First-principles data

Within HSE06 with spin–orbit coupling, hole-type charge carriers in ZrRh3B (Pm-3m) is found to have a Seebeck coefficient at 300 K (doping 1e+18 per cm³) of -11 μV/K, a Seebeck coefficient at 300 K (doping 1e+19 per cm³) of -11 μV/K, a Seebeck coefficient at 300 K (doping 1e+20 per cm³) of 5 μV/K and a Seebeck coefficient at 300 K (doping 1e+21 per cm³) of 49 μV/K.
Holes in Ag2S (Cmcm) was studied in r2SCAN with spin–orbit coupling, where its Seebeck coefficient at 300 K (doping 1e+18 per cm³) equals 622 μV/K, its Seebeck coefficient at 300 K (doping 1e+19 per cm³) equals 424 μV/K, its Seebeck coefficient at 300 K (doping 1e+20 per cm³) equals 231 μV/K and its Seebeck coefficient at 300 K (doping 1e+21 per cm³) equals 83 μV/K.